DFT results

a mean-field microkinetic model on optB88-vdW//rev-vdW-DF2 (worse than guessing on published processes) run on thermal ALD of RuAl on Al-terminated RuAl(100) from Ru(dmbd)(CO)3, then Al(N(CH3)2)3, then H2, doses: 10 Pa for 2 s then 100 Pa for 10 s then 100 Pa for 10 s, with 5 s purges, dmbd: 2,3-dimethylbutadiene (remark: this model missed its lab check; growth from the precursor alone may be false; the model has no sink for the precursor's carbon, so any that stays limits growth; no growth of RuAl, with solid C favoured; that may be false, as this functional puts deposition too far uphill) finished: net per-cycle Al growth at 100 °C = 0.00 atoms/nm², net per-cycle Ru growth at 100 °C = 0.00 atoms/nm²
HSE06 hybrid DFT run on Hf0.5Zr0.5O2 in the tetragonal P42/nmc structure with Al replacing 6.25% of the cations, charge-balanced by vacancies on 1.56% of the O sites, fully relaxed, single Hf15Zr15Al2O63 SQS (remark: not checked against measurements; the tetragonal cell is distorted, and is tetragonal only on average) finished: calculated bandgap (counting any defect levels) = 5.61 eV
ωB97M-V//r²SCAN+rVV10 run on a-Ta2O5 slab with 4.7 OH per nm² following the reaction MoCl5 → MoCl4(ads) + Cl(ads) (one O migrates from the surface onto Mo during relaxation of the product), reaction MoOCl4* + H2 → MoHOCl3* + HCl, 1.27 nm² of surface per supercell (remark: not checked against measurements; one patch of a glass that a learned potential made; the precursor's own reaction is doubtful; the reference surface relaxed to a lower form; the slab has a lower form) finished: activation barrier from the adsorbed state = 1.30 eV, transition-state energy relative to the separated reactants = 1.18 eV, reaction energy to the adsorbed products, relative to the separated reactants = 0.76 eV, ΔE, separated reactants → separated products = 1.03 eV, product desorption energy = 0.27 eV
PBE0-D3(BJ) on r²SCAN+rVV10 geometries run on silicon-rich hydrogenated amorphous silicon nitride (SiN:H) with 13% H (modelled as Si52N56H16), reaction Si-N + H2O → Si-OH + H-N of one molecule with one Si-N bond, at one 1.75 Å bond picked for a low transition state, with the attacked Si bonded to 3 N and 1 Si, and the leaving N to 1 H and 2 Si at angles of 109° and 123° to the bond (remark: the glass is a bond-switching model; the attacked bond doesn't fully break) finished: calculated zone-centre energy gap of the cell at the reaction's saddle point = 3.99 eV, calculated HOMO–LUMO gap of the product cell at Γ = 3.97 eV